DFT results

According to PBEsol, CuIn3Pd2 (P4/mmm) has a resistivity times mean free path, ρλ (along c) of 14.90 10⁻¹⁶ Ω m².